DFT results

r2SCAN molecular dynamics run on bare Ir(111), recoil ejection of Ir from the surface, kick along the outward normal to the Ir atom, which has 9 Ir-Ir bonds to the surface and is outermost, 0.76 nm² cell at 0 K, one trajectory after a recoil of 9.783 eV finished: magnetic moment from the spin density inside the Ir's atomic spheres at a simulation time of 16.89 fs = 0.00 Bohr magnetons, magnetic moment from the spin density inside the Ir's atomic spheres at a simulation time of 35.63 fs = 1.40 Bohr magnetons, magnetic moment from the spin density inside the Ir's atomic spheres at a simulation time of 52.81 fs = 1.68 Bohr magnetons, magnetic moment from the spin density inside the Ir's atomic spheres at a simulation time of 76.56 fs = 1.88 Bohr magnetons, magnetic moment from the spin density inside the Ir's atomic spheres at a simulation time of 106.38 fs = 2.08 Bohr magnetons, magnetic moment from the spin density inside the Ir's atomic spheres at a simulation time of 142.19 fs = 2.33 Bohr magnetons